A Pb dopant on a Hf site (Pb<sub>Hf</sub>) in monoclinic HfO<sub>2</sub> in P2<sub>1</sub>/c (charge +1, spin 1/2, about C1 symmetry, nucleus: O with 3 Hf at 2.05 to 2.13 Å, 2.66 Å from the atom with the most spin) was studied in HSE06 hybrid DFT (remark: the sign means little, as η is near 1), where its ¹⁷O quadrupolar coupling constant C<sub>Q</sub> equals 0.54 MHz and its quadrupolar asymmetry parameter η<sub>Q</sub> equals 0.98.

Hg on Al's site in alpha-Al2O3 in R-3c (charge 0, spin 1/2, about C1 symmetry, nucleus: O with 3 Al at 1.87 to 2.02 Å and 1 Hg at 2.20 Å, with the most spin) was studied in r2SCAN on HSE06 geometries, where its ¹⁷O quadrupolar coupling constant C<sub>Q</sub> equals -3.97 MHz and its atomic spin population (Voronoi partitioning) equals 0.229 electrons.

Within r2SCAN on HSE06 geometries, the complex formed by a Sr dopant on a Zr site and a F dopant on an O site (Sr<sub>Zr</sub>–F<sub>O</sub>) in monoclinic ZrO<sub>2</sub> (charge 0, spin 1/2, on the O site with 3 Zr at a mean 2.09 Å, about C1 symmetry, nucleus: O with 1 O at 2.09 Å and 4 Zr at 2.21 to 2.44 Å, 2.09 Å from the atom with the most spin) (remark: this charge is never the stable one) is found to have a ¹⁷O quadrupolar coupling constant C<sub>Q</sub> of -6.19 MHz and an atomic spin population (Voronoi partitioning) of 0.408 electrons.